DFT results

## Bi2CrS4 (space group C2/m)
r2SCAN results
remark: has imaginary modes; may be too low, without LO-TO splitting
phonon cutoff frequency: 323 cm^-1

## Ge3O8Zn2 (space group C2/m, monoclinic), absolute temperature 600 K
r2SCAN results
third-order force as a percentage of the second-order force for classical thermal displacements: 19
four-phonon scattering as a percentage of all scattering of heat-carrying phonons: 12
off-diagonal contribution to lattice thermal conductivity in percent: 14

## strontium molybdate(IV) (space group C2/m, monoclinic)
r2SCAN+U results
mean atomic volume: 12.8 Å³ per atom

## barium strontium calcium selenide (BaSrCa2Se4) (space group P2/m, monoclinic)
r2SCAN and r2SCAN+rVV10 results
highest LO frequency of the IR-active modes: 249 cm^-1

## lithium platinate (space group C2/m, monoclinic), free carriers (electrons)
HSE06+SOC results
600 K Seebeck coefficient when doped to 1e+18 carriers per cubic centimeter: -704 μV/K
600 K Seebeck coefficient when doped to 1e+19 carriers per cubic centimeter: -506 μV/K
600 K Seebeck coefficient when doped to 1e+20 carriers per cubic centimeter: -311 μV/K
600 K Seebeck coefficient when doped to 1e+21 carriers per cubic centimeter: -145 μV/K

## α-lead(II) oxide
r2SCAN+rVV10 results
temperature derivative of thermal pressure in the a direction at room temperature: 2.2 MPa/K
compressive thermal stress along b per unit temperature rise in a fixed cell at room temperature: 2.2 MPa/K
thermal pressure coefficient along the c axis at room temperature: 0.97 MPa/K

## neodymium metaborate (space group C2/c, monoclinic), absolute temperature 300 K
r2SCAN results
cutoff frequency for 50% of the phonon heat transport: 85 cm^-1
cutoff frequency for 90% of the phonon heat transport: 608 cm^-1

## intermetallic CaPdIn2 (space group Cmcm, orthorhombic)
r2SCAN results
temperature coefficient of resistance (TCR) at room temperature: 0.35 % per K
77 K resistivity: 3.1 μΩ·cm
300 K resistivity of a 8 nm line along the most conductive of the three axes: 26 μΩ·cm
current-weighted carrier mean free path ℓ (300 K): 11 nm
Drude relaxation time at room temperature: 13 fs
electronic thermal conductivity LσT at room temperature (Wiedemann–Franz): 46 W/(m·K)